crystal & method & log10 k_fwd (s⁻¹) at 200 °C & log10 k_fwd (s⁻¹) at 300 °C & log10 k_fwd (s⁻¹) at 400 °C & log10 of the reverse reaction rate per site in s⁻¹ at unit coverages and 300 °C \\
\hline
the reaction CH3C(O)CHC(O)O* → CH3C(O)CHCO* + O* on Cu(111) & harmonic transition-state theory on RPBE//rev-vdW-DF2 & 4.8 & 6.4 & 7.5 & 12.6 \\